First-principles data

With r²SCAN, we obtain for LaMg₂H₇ (P4₁2₁2, #92) a mean Bader charge on lanthanum atoms of 1.85 e, a mean Bader charge on magnesium atoms of 1.69 e and a mean Bader charge on hydrogen atoms of -0.75 e.
With r²SCAN, we obtain for Y₂MgPt₄Ga₃ (P-4m2, #115) a CIE 1976 lightness of 77, a CIE a* of 3, a colour coordinate b* of 15 and a chroma C* of 15.
Calculations on Na₂AmCl₆ (P4₂/mnm, #136) with r2SCAN+rVV10 yield an n-type DOS effective mass of 16 m0, an effective density of states for electrons at T = 300 K of 1.7e+21 cm⁻³, a gap to the next-higher conduction band in the same spin channel of 0.00 eV, a hole effective mass m_h* of 5.6 m0, a valence band DOS mass of 5.0 m0 and an effective density of states for holes at T = 300 K of 2.8e+20 cm⁻³.
With r2SCAN+rVV10, we obtain for KCaGeBr₅ (C2/c, #15) an n-type DOS effective mass of 2.6 m0, an effective density of states for electrons at T = 300 K of 1.1e+20 cm⁻³, an energy separation between the two lowest conduction bands of 0.06 eV, a hole effective mass m_h* of 1.2 m0, a valence band DOS mass of 3.5 m0 and an effective density of states for holes at T = 300 K of 1.7e+20 cm⁻³.